Calculated properties

Calculations on a 2D sheet of Ge₂SbAlSe₅ (P3m1) (1 layer) with rev-vdW-DF2 yield an energy of cleavage of 0.4 J m-2.